Simulation summary

Within PBE, rock-salt caesium fluoride is found to have a v_L (polycrystal) of 2.749 km/s, a polycrystalline transverse sound velocity of 1.466 km/s and a θ_D from elastic constants of 159.6 K. As measured, CsF (Fm-3m) has a Debye temperature of 245 K (from measurements near half the Debye temperature). YB6 (space group Pm-3m) was studied in PET-OMAD-S (machine-learned potential), where its mean atomic volume equals 9.7 Å³/atom. ordered Sc0.5In0.5N (space group #160) (+1.5% uniaxial strain along [11-20]) was studied in PBE, where its mean atomic volume equals 15.4 Å³/atom. Within PBEsol, ZrIn (space group P4/nmm) (on the lattice of ZrAg) is found to have a density of electronic states g(E) within roughly 0.2 eV on either side of the Fermi level of 1.177 states/eV per atom, a ⟨v_F⟩ of 3.032 10⁵ m/s, a free-carrier plasma energy averaged over all directions of 4.514 eV, an intraband plasma energy for polarisation parallel to the basal plane of 4.926 eV, an intraband plasma frequency ω_p (E ∥ c) of 3.551 eV and a product of resistivity and electron mean free path, averaged over directions of 9.793 10⁻¹⁶ Ω m². Ga2AlPSb2 (space group #119) was studied in PET-OMat-S (machine-learned potential) (remark: without LO-TO splitting), where its highest phonon wavenumber at q = 0 (without LO–TO splitting) equals 340 1/cm. CuAg3Br4 (space group Pm-3m) was studied in PBEsol (remark: doubtful: the cell and its end members may not have kept one structure), where its E_mix (ref. AgBr and CuBr, both Fm-3m) equals 30.66 meV atom⁻¹. Ti3Ni2 (space group P-3m1) was studied in PBEsol, where its frequency of the lowest Γ-point optical mode (negative values denote imaginary frequencies) equals 151.0 1/cm. Within r²SCAN, fcc zirconium is found to have a density of electronic states g(E) within roughly 0.2 eV on either side of the Fermi level of 1.423 states/eV per atom, a ⟨v_F⟩ of 4.941 10⁵ m/s, a free-carrier plasma energy averaged over all directions of 6.547 eV, a product of resistivity and electron mean free path, averaged over directions of 6.170 10⁻¹⁶ Ω m² and an E − E_hcp of 58.10 meV atom⁻¹.